Formula & Symmetry & Case & Theory & Remark & Result & experimental value \\
\hline
HgCs$_{2}$GeCl$_{6}$ & Fm$\bar{3}$m, cubic & - & DFT-HSE06 & - & volumetric mass density 4.139 g/cm3; mean nearest-neighbour distance 2.865 angstrom; length of lattice vector a 10.64 angstrom; mean bond length between the Hg site and its 6 nearest neighbours 2.689 angstrom & - \\
WVHf & P3m1, trigonal & - & DFT-PBEsol & without LO-TO splitting & highest-frequency Γ mode without LO–TO splitting 210 cm-1 & - \\
Ti$_{4}$Bi$_{2}$O$_{11}$ & C2/m, monoclinic & +1% biaxial strain in the (001) plane & DD-r²SCANH & - & theoretical band-gap energy 3.9 eV & unstrained Ti4Bi2O11 (monoclinic, C2/c): optical gap = 3.24 eV (powder, UV-Vis diffuse reflectance) \\
MgY3C & Pm-3m & - & r²SCAN-L & - & cell volume per atom 25 Å³/atom & - \\
cassiterite (SnO$_{2}$) & - & +1.5% biaxial strain in the (100) plane & DFT-r2SCAN & - & theoretical direct band gap 1.601 eV & unstrained SnO2 (rutile, P42/mnm): band gap = 3.7 eV (0 K) \\
AlNi & Pmmn, orthorhombic & - & HSE12s & - & DOS within ~0.2 eV of E$_{F}$ 0.351 states/eV per atom; avg. Fermi velocity v$_{F}$ 7.244 10⁵ m/s & - \\
LuIn3GaN5 & R3m & - & PET-OMAD-S (machine-learned potential) & - & modulus of rigidity (Hill average) 47.58 GPa; Young's modulus (Voigt–Reuss–Hill average) 127.8 GPa; elastic stiffness c11 212.6 GPa; elastic stiffness c12 98.61 GPa; elastic stiffness c13 87.35 GPa; elastic stiffness c33 246.5 GPa & - \\
Zr$_{3}$La & Pmm2, orthorhombic & - & MACE-MPA-0 (machine-learned potential) & without LO-TO splitting & highest-frequency Γ mode without LO–TO splitting 110 cm-1 & - \\
Au$_{4}$La & I4/mmm, tetragonal & - & PET-OMat-S (machine-learned potential) & - & modulus of rigidity (Hill average) 13.24 GPa; Young's modulus (Voigt–Reuss–Hill average) 37.96 GPa; elastic stiffness c11 128.1 GPa; elastic stiffness c12 89.32 GPa; elastic stiffness c13 74.42 GPa; elastic stiffness c33 127.1 GPa & - \\
Ga$_{2}$Se$_{2}$Te & I4$_{1}$md, tetragonal & - & DFT-PBEsol & - & theoretical band-gap energy 1.6 eV & - \\
Bi$_{2}$Au$_{3}$Rb$_{2}$Cs & R$\bar{3}$m, rhombohedral & - & evGW0@r²SCAN & - & theoretical band-gap energy 1.6 eV & - \\
Na2MnSnBr6 & R3 & - & DFT-PBEsol & - & cell volume per atom 29 Å³/atom & - \\
TlRbCs$_{2}$Cl$_{4}$ & I4/mmm, tetragonal & +2% uniaxial strain along [001], other dimensions held & DFT-HSE06 & - & theoretical band-gap energy 5.0 eV & - \\
MoW$_{4}$Ta$_{2}$ & R$\bar{3}$m, rhombohedral & +0.8% uniaxial strain along [0001] & DFT-HSE06 & - & theoretical band-gap energy 0.0 eV & - \\
NbMoO$_{4}$ & P$\bar{4}$2$_{1}$m, tetragonal & - & DFT-PBEsol & - & modulus of rigidity (Hill average) 113.4 GPa; Young's modulus (Voigt–Reuss–Hill average) 297.7 GPa; elastic stiffness c11 373.6 GPa; elastic stiffness c12 276.9 GPa; elastic stiffness c13 176.4 GPa; elastic stiffness c33 390.7 GPa & - \\
SnV$_{6}$Sb & Pm$\bar{3}$, cubic & - & PET-OMat-S (machine-learned potential) & without LO-TO splitting & highest-frequency Γ mode without LO–TO splitting 257 cm-1 & - \\